rutile GeO2 [P42/mnm] / r²SCAN+rVV10 / density ρ: 6.26 g cm⁻³ / energy relative to the most stable decomposition products: -526 meV atom⁻¹ / energy of cohesion: 5.16 eV per atom; vs experiment: density = 6.28 g/cm³ (rutile, 298 K), cohesive energy = 340.9 kcal/mol (rutile)
Pb4AuPd [I422, #97] / r²SCAN / density ρ: 12.52 g cm⁻³ / energy relative to the most stable decomposition products: 9 meV atom⁻¹ / energy of cohesion: 3.26 eV per atom / D(E_F): 0.42 per eV per atom
Cs2OsO5 [Fmm2] / r²SCAN / density ρ: 4.60 g cm⁻³ / energy relative to the most stable decomposition products: 20 meV atom⁻¹ / energy of cohesion: 4.42 eV per atom
InZn2AgTe4 [I-42m, #121] / r²SCAN / density ρ: 5.74 g cm⁻³ / energy relative to the most stable decomposition products: 11 meV atom⁻¹ / energy of cohesion: 2.62 eV per atom
CuPtHf2 [P21/m, #11] / r²SCAN / density ρ: 14.33 g cm⁻³ / energy relative to the most stable decomposition products: 3 meV atom⁻¹ / energy of cohesion: 6.27 eV per atom / D(E_F): 0.57 per eV per atom
Zr2HfN4 [Pnma, #62] / r²SCAN / density ρ: 8.47 g cm⁻³ / energy relative to the most stable decomposition products: 50 meV atom⁻¹ / energy of cohesion: 7.05 eV per atom
Nb2Te2Se [P21/m, #11] / r²SCAN / density ρ: 7.30 g cm⁻³ / energy relative to the most stable decomposition products: 21 meV atom⁻¹ / energy of cohesion: 4.68 eV per atom / D(E_F): 0.47 per eV per atom
Mn2BaO4 [Pbcm, #57] / r²SCAN+U / density ρ: 5.55 g cm⁻³ / energy relative to the most stable decomposition products: 63 meV atom⁻¹
Ag2GeSeS2 [Cc, #9] / r²SCAN / density ρ: 5.16 g cm⁻³ / energy relative to the most stable decomposition products: 21 meV atom⁻¹ / energy of cohesion: 3.28 eV per atom
SrVO2(PO4) [P21/c] / r²SCAN / density ρ: 3.86 g cm⁻³ / energy relative to the most stable decomposition products: -11 meV atom⁻¹ / energy of cohesion: 5.81 eV per atom
Zn3Al2Te6 [C2] / r²SCAN+rVV10 / density ρ: 5.18 g cm⁻³ / energy relative to the most stable decomposition products: 13 meV atom⁻¹ / energy of cohesion: 3.04 eV per atom
Ti5Fe11O24 [P1, #1] / r²SCAN+U / density ρ: 4.93 g cm⁻³ / energy relative to the most stable decomposition products: 18 meV atom⁻¹